Formula & Symmetry & Case & Theory & Calculated direct gap E$_g$,dir [eV] \\
\hline
tetragonal CdHgSe$_2$ & P$\bar{4}$m2, #115 & same cell size and shape as CdHgS$_2$ & HSEsol & 0.811 \\
smithsonite (zinc carbonate) & - & +0.5% uniaxial deformation along [1$\bar{1}$00] & PBEsol+U & 4.922 \\
ScAlN2 & P3m1 & on the lattice of InAlN2 & DFT (LDA) & 2.736 \\
hexagonal GeTiO$_4$ & P6$_3$mc, #186 & - & r2SCAN+D3(BJ) & 4.878 \\